formula & space group & case & theory & remark & surface formation energy [J/m^2] \\
\hline
orthorhombic Ta2MoN3 & Pmc21 & (110) surface plane, 8.2 Å film & WC & doubtful: it includes the strain energy of another functional's geometry & 2.60 \\
BaPdSn & P213 & (110) surface, 10.0 Å film & r²SCAN+SOC & doubtful: it includes the strain energy of another functional's geometry & 0.71 \\
NbNiSi & P4/nmm & (100) surface, 7.1 Å film & r²SCAN+rVV10 & - & 3.15 \\
orthorhombic NiCuAl & Cmcm & (001) surface plane, 5.7 Å film & r²SCAN & - & 2.02 \\
rhombohedral ScHf2Zr4 & R-3m & (11-20) surface plane, 7.9 Å film & BEEF-vdW & doubtful: it includes the strain energy of another functional's geometry & 1.75 \\
rhombohedral Y4PtZn2Al & R-3m & (11-20) surface plane, 7.5 Å film & r²SCAN+SOC & doubtful: it includes the strain energy of another functional's geometry & 1.15 \\
rhombohedral BeZn4S5 & R3m & (11-20) surface plane, 7.4 Å film & r²SCAN & - & 0.50 \\
hexagonal LuRhSn & P-62m & (10-10) surface plane, 13.0 Å film & r²SCAN & - & 1.49 \\
monoclinic Mg2Si3O8 & C2/m & (110) surface plane, 9.4 Å film & r²SCAN & - & 1.36 \\
tetragonal CsNaTe & P4/nmm & (100) surface plane, 10.5 Å film & r²SCAN & - & 0.28 \\
rhombohedral Sc2Te3 & R-3c & (0001) surface plane, 6.6 Å film & optPBE-vdW & doubtful: it includes the strain energy of another functional's geometry & 0.78 \\
tetragonal YZrN2 & P4/mmm & (110) surface plane, 9.4 Å film & TM & doubtful: it includes the strain energy of another functional's geometry & 1.38 \\
tetragonal RaMnSbF & P4/nmm & (100) surface plane, 4.5 Å film & HSE06 & not the ground state; doubtful: it includes the strain energy of another functional's geometry & 0.63 \\
orthorhombic ZrNbSb & Pnma & (100) surface plane, 7.3 Å film & PBEsol & - & 2.29 \\
monoclinic wolframite ScNbO4 & - & (010) surface plane, 11.3 Å film & HSE06 & doubtful: the cells may differ in a second way, such as a distortion that only some of them made, so their differences needn't come from the stated change & 0.85 \\
Au8Al & C2/m & (100) surface, 8.8 Å film & MACE-MPA-0 (machine-learned potential) & - & 0.84 \\
orthorhombic Ag2ZnF5 & Cmcm & (001) surface plane, 10.6 Å film & r²SCAN & - & 0.21 \\
Ba2MgAu6Si & R-3m & (11-20) surface, 10.1 Å film & HSE06 & doubtful: it includes the strain energy of another functional's geometry & 0.60 \\
orthorhombic Mg2MnSe3 & Imm2 & (100) surface plane, 4.2 Å film & PBEsol & not the ground state & 0.43 \\
monoclinic Sr2SnO2S2 & C2/m & (010) surface plane, 7.6 Å film & HSE06 & - & 0.69 \\
TaW4Mo4 & I4/mmm & (100) surface, 9.5 Å film & PBEsol & - & 3.93 \\
hexagonal BaCu2Si & P63/mmc & (10-10) surface plane, 3.6 Å film & optB88-vdW & doubtful: it includes the strain energy of another functional's geometry & 1.10 \\
clinopyroxene NaFeGe2O6 & - & (001) surface plane, 5.3 Å film & MS1 & not the ground state; doubtful: it includes the strain energy of another functional's geometry & 1.09 \\
rhombohedral La2ZnCrO6 & R-3 & (11-20) surface plane, 8.3 Å film & PBEsol & - & 0.99 \\